1. Zn6NbTi5 [No. 71]: r2SCAN energy of formation -0.24 eV/atom
2. C10H9ClN2O [No. 2]: r²SCAN+rVV10 mean electron mass 3.30 m_e